| crystal | system | theory | remark | result |
|---|---|---|---|---|
| Nb adatom on free-standing DV-graphene | - | HSE06+rVV10 on r2SCAN+rVV10 geometries | the same calculation in r2SCAN+rVV10 missed its lab check | depth of the deepest binding site below the free-atom energy (positive if bound) 8.44 eV; transition-state energy for penetration relative to the free atom -6.25 eV; relative energy of the deepest site (zero: adatom on pristine sheet) -7.24 eV; energy at the through-sheet saddle point with respect to an adatom on the defect-free sheet -5.05 eV |
| the gas-phase reaction TaF3 → TaF2 + F | - | ωB97M(2)//PBE0-D3(BJ) | a ground state's spin is unsure | reaction enthalpy for bond cleavage at 298 K 628.1 kJ/mol |
| a 3-atom W cluster on α-cristobalite SiO2(101) with 4.9 Cl per nm² | unreacted with the surface | rev-vdW-DF2 | the same calculation in r2SCAN+rVV10 missed its lab check; rests on an intact structure that is metastable against reacting with the surface | energy of the heaped or upright form less the flat-lying form -0.24 eV |
| an isolated pair of neutral Cr and Sn atoms | lowest electronic state found, relative to the separate atoms | scalar-relativistic MP2 | not checked against measurements | interaction energy ΔE_int at 0.7 Å 604.9 eV; interaction energy ΔE_int at 0.8 Å 369.5 eV; interaction energy ΔE_int at 0.9 Å 238.7 eV; interaction energy ΔE_int at 1 Å 158.8 eV; interaction energy ΔE_int at 1.1 Å 105.6 eV; interaction energy ΔE_int at 1.2 Å 71.27 eV |
| pristine (0001) facet of Co | ordered monolayer of the phosphonic acid C2H7O3P (R-PO(OH)2 → RPO3H* + ½ H2, R = ethyl), coverage 3.81 molecules nm⁻², 1 per surface cell | optB88-vdW on rev-vdW-DF2 geometries | not checked against measurements | monolayer formation energy per molecule from the uncoated substrate and the vapor (negative values favorable) -1.94 eV |
| a free-standing (110) film of 8 cation layers cut from polar orthorhombic (Pca21) HfO2 | polar axis c, with 1 HF taken up on each face per 36 Å² cell | HSE06 on r2SCAN+rVV10 geometries | not checked against measurements | specific surface energy (mean of both faces, relative to the crystal and free HF at 0 K) 0.5 J/m^2; energy with respect to the bulk monoclinic (P21/c) phase and isolated HF at 0 K 202.0 meV per cation; energy of the uncleaved crystal above the bulk monoclinic phase (space group P21/c) 72.4 meV per cation; ΔE per adsorbed HF with respect to the clean film (negative when adsorption is favored) -2.755 eV |
| polar orthorhombic (Pca21) HfO2 with Al on 6.25% of the cation sites and compensating vacancies on 1.56% of the O sites, with the dopants filling adjacent cation planes in turn, normal to the polar phase's b axis | stress-free, Hf30Al2O63 cell | r2SCAN+rVV10 | - | Al effective coordination number 5.2; average bond length of Al 1.914 Å; Hf effective coordination number 6.6; average bond length of Hf 2.122 Å; O effective coordination number 3.3; average bond length of O 2.106 Å |
| O vacancy with added NH near the interface of amorphous SiO2 on amorphous InGaZnO4 | in the amorphous InGaZnO4, 1.3 Å away from interface 1 | HISS | one site in one model; the passivant doesn't stay bonded at the defect; includes a wider rearrangement of the stack; the same calculation in HSE06 missed its lab check | (+3/0) charge transition level above the VBM of amorphous InGaZnO4 1.62 eV |